compound & space group & system & theory & remark & result & measured \\
\hline
Sb$_{2}$Ga$_{3}$P$_{4}$As & R3m & - & DFT (r2SCAN) & - & DOS near E$_{F}$ (about ±0.2 eV) 0.309 states/eV per atom & - \\
Cu3Au-type ZrIr$_{3}$ & - & - & DFT (PBEsol) & - & DOS near E$_{F}$ (about ±0.2 eV) 0.690 states/eV per atom; mean Fermi velocity ⟨v$_{F}$⟩ 5.189 10⁵ m/s & - \\
Pt2Pd2GeSi3 & Pm & - & DFT (PBEsol) & - & DOS near E$_{F}$ (about ±0.2 eV) 0.272 states/eV per atom & - \\
UCuSb2 & P4/nmm & - & DFT (r2SCAN) & - & DOS near E$_{F}$ (about ±0.2 eV) 0.876 states/eV per atom; spin polarization near E$_{F}$ 81.80 %; maximum spin magnetic moment on a single atom 2.461 μB & - \\
D019 Fe$_{3}$Ga & P6$_{3}$/mmc & UUD spin structure & DFT (PBEsol) & doubtful & DOS near E$_{F}$ (about ±0.2 eV) 1.385 states/eV per atom; maximum spin magnetic moment on a single atom 2.083 μB & Fe3Ga (Fm-3m): ordered moment 1.5 μB (for Fe, 298 K, site A) \\
Ni5Si & P-62m & - & vdW-DF-C09 & - & DOS near E$_{F}$ (about ±0.2 eV) 1.254 states/eV per atom & - \\
Cu6Sn & R-3m & +0.75% biaxial strain in the (10-10) plane & DFT (PBEsol) & - & DOS near E$_{F}$ (about ±0.2 eV) 0.297 states/eV per atom; E$_{strain}$ 0.572 meV per atom; ⟨σ$_{∥}$⟩ (tension positive) 0.643 GPa & - \\
Ba$_{3}$Ge$_{2}$Si$_{2}$ & Immm & - & DFT (LDA) & - & DOS near E$_{F}$ (about ±0.2 eV) 0.595 states/eV per atom & - \\
ZrPd6Bi & P4/mmm & - & DFT (PBEsol) & doubtful & DOS near E$_{F}$ (about ±0.2 eV) 0.416 states/eV per atom & - \\
Pd$_{6}$Pt & C2/m & at the lattice parameters of Rh$_{6}$Pt & DFT (r2SCAN) & - & DOS near E$_{F}$ (about ±0.2 eV) 1.821 states/eV per atom; arithmetic mean of the Voigt and Reuss shear moduli 65.02 GPa; Hill Young's modulus E$_{H}$ 181.3 GPa; Poisson's ratio ν$_{H}$ in the Hill approximation 0.394; polycrystalline longitudinal sound velocity 5.125 km/s; polycrystalline shear wave velocity 2.141 km/s & - \\
LaCoPdSb$_{2}$ & P4/nmm & - & WC & - & DOS near E$_{F}$ (about ±0.2 eV) 0.484 states/eV per atom & - \\
IrNiFe2Ag3 & Cm & - & DFT (PBEsol) & - & DOS near E$_{F}$ (about ±0.2 eV) 0.847 states/eV per atom; spin polarization near E$_{F}$ -43.56 %; maximum spin magnetic moment on a single atom 2.834 μB & - \\